Simulation summary

Calculations on Mg impurity at the Σ5 (310)[001] symmetric tilt grain boundary in face-centered cubic Ir (segregation site: most compressed Ir, boundary area per solute atom = 0.94 nm²) with r²SCAN (remark: this method missed its lab check) yield a segregation energy from a substitutional site in bulk Ir (negative if bound) of -0.04 eV.